Calculated properties

formula, system, functional, remark, maximum Si–H bond distance in the adsorbate [Å], length of the Si–Si bond in the adsorbed state [Å]
Si3H8 adsorbed on the CH3-precovered Si-terminated NbSi2(10-12) surface (7.8 CH3/nm²), supercell area of 1.53 nm², rev-vdW-DF2, the surface itself rearranges; it may split as it lands; may include a further rebuilding of the surface, 1.50, 2.35